Calculated properties

- α-SiO2(0001) (quartz) bearing 9.7 geminal Si-OH groups per nm², ordered monolayer of the aminosilane C16H21NSi (O-H* + R-SiMe2(NMe2) → O-SiMe2R* + HNMe2, R = biphenyl-4-yl), molecular coverage 3.25 nm⁻², 2 per periodic cell: rev-vdW-DF2 avg. no. of bonds to substrate 1 per molecule, mean bonding distance between silicon in the molecule and oxygen in the surface 1.71 angstrom
- bare W(110) surface, ordered monolayer of the phosphonic acid C2H7O3P (R-PO(OH)2 → RPO3H* + ½ H2, R = ethyl), molecular coverage 4.72 nm⁻², 1 per periodic cell: rev-vdW-DF2 avg. no. of bonds to substrate 3 per molecule, mean bonding distance between oxygen in the molecule and tungsten in the surface 2.27 angstrom
- bare Cu(111), ordered monolayer of the thiol C2H6S (R-SH → RS* + ½ H2, R = ethyl), 3.64 molecules per nm², 1 per cell: rev-vdW-DF2 (remark: without the metal adatoms that real thiolates bind) avg. no. of bonds to substrate 3 per molecule, mean bonding distance between sulfur in the molecule and copper in the surface 2.47 angstrom
- bare Mo(110) surface, ordered monolayer of the thiol C6H6S (R-SH → RS* + ½ H2, R = phenyl), molecular coverage 4.77 nm⁻², 2 per periodic cell: rev-vdW-DF2 avg. no. of bonds to substrate 3 per molecule, mean bonding distance between sulfur in the molecule and molybdenum in the surface 2.46 angstrom
- hydroxyl-covered (0001) plane of α-phase Al2O3 with 15.3 × 10¹⁴ bridging OH groups per cm², ordered monolayer of the aminosilane C6H17NSi (O-H* + R-SiMe2(NMe2) → O-SiMe2R* + HNMe2, R = ethyl), molecular coverage 2.56 nm⁻², 2 per periodic cell: rev-vdW-DF2 avg. no. of bonds to substrate 1 per molecule, mean bonding distance between silicon in the molecule and oxygen in the surface 1.67 angstrom
- unfunctionalized TiN(100), ordered monolayer of the carboxylic acid C7H6O2 (R-COOH → RCOO* + ½ H2, R = phenyl), molecular coverage 4.48 nm⁻², 2 per periodic cell: rev-vdW-DF2 avg. no. of bonds to substrate 2 per molecule, mean bonding distance between oxygen in the molecule and titanium in the surface 2.06 angstrom
- pristine (001) facet of monoclinic-phase WO3, ordered monolayer of the phosphonic acid C12H11O3P (R-PO(OH)2 → RPO3H* + H*, R = biphenyl-4-yl, H* on a surface anion), molecular coverage 3.69 nm⁻², 2 per periodic cell: rev-vdW-DF2 (remark: protons moved, so the layer isn't quite the equation's product) avg. no. of bonds to substrate 1 per molecule, mean bonding distance between oxygen in the molecule and tungsten in the surface 2.20 angstrom
- bare Co(0001), ordered monolayer of the carboxylic acid C7H6O2 (R-COOH → RCOO* + ½ H2, R = phenyl), 4.76 molecules per nm², 2 per cell: rev-vdW-DF2 avg. no. of bonds to substrate 2 per molecule, mean bonding distance between oxygen in the molecule and cobalt in the surface 1.96 angstrom
- unfunctionalized Cu2O(111), ordered monolayer of the thiol C7H8S (R-SH → RS* + H*, R = benzyl, H* on a surface anion), molecular coverage 3.23 nm⁻², 1 per periodic cell: rev-vdW-DF2 (remark: a non-stoichiometric surface may be more stable; includes a rearrangement of the surface) avg. no. of bonds to substrate 2 per molecule, mean bonding distance between sulfur in the molecule and copper in the surface 2.19 angstrom
- pristine (-111) facet of monoclinic-phase HfO2, ordered monolayer of the thiol C7H8S (R-SH → RS* + H*, R = benzyl, H* on a surface anion), molecular coverage 4.58 nm⁻², 2 per periodic cell: rev-vdW-DF2 (remark: protons moved, so the layer isn't quite the equation's product) avg. no. of bonds to substrate 1 per molecule, mean bonding distance between sulfur in the molecule and hafnium in the surface 2.70 angstrom
- β-Si3N4(0001) with 6.0 OH and 6.0 NH per nm², ordered monolayer of the silanetriol C12H12O3Si (O-H* + R-Si(OH)3 → O-Si(OH)2R* + H2O, R = biphenyl-4-yl), 2 molecules per nm², 1 per cell: rev-vdW-DF2 (remark: the silanes aren't cross-linked) avg. no. of bonds to substrate 1 per molecule, distance from the adsorbed molecule's Si to the surface O it is bonded to 1.64 angstrom
- clean (101) facet of anatase-phase TiO2, ordered monolayer of the carboxylic acid C13H10O2 (R-COOH → RCOO* + H*, R = biphenyl-4-yl, H* on a surface anion), molecular coverage 3.45 nm⁻², 2 per periodic cell: rev-vdW-DF2 (remark: protons moved, so the layer isn't quite the equation's product) avg. no. of bonds to substrate 1 per molecule, mean bonding distance between oxygen in the molecule and titanium in the surface 2.00 angstrom